First-principles data

We ran r²SCAN+rVV10 on C₂₄H₁₆Cl₂CuN₂O₄ [P1̄, #2] and found that its electron occupation of the 2p subshell per carbon atom is 2.6, its occupied C 2p band center relative to the valence band maximum is -5.18 eV, its electron occupation of the 2p subshell per oxygen atom is 4.7, its occupied O 2p band center relative to the valence band maximum is -3.36 eV, its electron occupation of the 3p subshell per chlorine atom is 5.1 and its occupied Cl 3p band center relative to the valence band maximum is -3.56 eV.